DFT results

crystal	system	method	remark	net Rh atom uptake per ALD cycle at 400 °C [atoms/nm²]
thermal atomic layer deposition of Rh on Rh(211) using [RhCl(CO)2]2 and H2O	doses: 10 Pa for 2 s then 100 Pa for 10 s, with 5 s purges	a mean-field microkinetic model on RPBE//rev-vdW-DF2 (worse than guessing on published processes)	this model missed its lab check; every site acts as a step edge in the model; the model has no sink for the precursor's carbon, so any that stays limits growth; unlimited, CVD-like growth from an endless supply of gas	25000